DFT results

OH- and H-passivated Si(100)-2×1 (one of each per dimer, OH lining one side of the row and H the other), Si atom (in Cl4Si2; bonded to Cl and Si, and to 2 O of the surface) of the adsorbed product of the step O-H* + O-Si(SiCl3)Cl2* → (O)2Si(SiCl3)Cl* + HCl (earlier: Si2Cl6 binds at O-H and loses Cl as HCl; SiCl3 = trichlorosilyl), θ = 0.85 nm⁻² by r2SCAN ΔSCF on r2SCAN+rVV10 geometries (remark: its lab check passed, but had no case like this; the surface is metastable, as it has a lower form; the product may have lower forms) => binding energy E_b of the silicon 2p3/2 level with respect to the vacuum level of the surface without adsorbates (calibrated to one measured line) 106.82 eV, binding energy offset of the silicon 2p3/2 photoemission peak from the substrate's own peak 3.25 eV, ΔBE_initial(Si 2p3/2) vs. substrate peak 1.79 eV, final-state contribution to the Si 2p3/2 core-level shift relative to the substrate peak 1.46 eV
amorphous Si3N4 surface bearing 4.3 F nm⁻² and 4.3 NH nm⁻², surface Si atom (bonded to 4 N, and to O of the adsorbate; 1.6 Å below the adsorbate-free surface's top heavy atom) beside intact adsorbed MeOH, θ = 0.86 nm⁻² by r2SCAN ΔSCF on r2SCAN+rVV10 geometries (remark: its lab check passed, but had no case like this; one small patch, and a learned potential made the glass; the surface is metastable, as it has a lower form) => binding energy E_b of the silicon 2p3/2 level with respect to the vacuum level of the surface without adsorbates (calibrated to one measured line) 107.14 eV, binding energy offset of the silicon 2p3/2 photoemission peak from the substrate's own peak 0.12 eV, ΔBE_initial(Si 2p3/2) vs. substrate peak 0.07 eV, final-state contribution to the Si 2p3/2 core-level shift relative to the substrate peak 0.05 eV
Si0.5Ge0.5(100)-p(2×2) (clean, asymmetric-dimer model), surface Si atom (bonded to 3 Ge, and to Cl of the adsorbate; 0.5 Å below the adsorbate-free surface's top heavy atom) beside reacted BCl3 (split into BCl2 (on Ge) and Cl (on Si)), θ = 0.82 nm⁻² by r2SCAN ΔSCF on r2SCAN+rVV10 geometries (remark: its lab check passed, but had no case like this; one random arrangement of the alloy; other products may be lower) => binding energy E_b of the silicon 2p3/2 level with respect to the vacuum level of the surface without adsorbates (calibrated to one measured line) 105.01 eV, binding energy offset of the silicon 2p3/2 photoemission peak from the substrate's own peak 0.80 eV, ΔBE_initial(Si 2p3/2) vs. substrate peak 0.65 eV, final-state contribution to the Si 2p3/2 core-level shift relative to the substrate peak 0.15 eV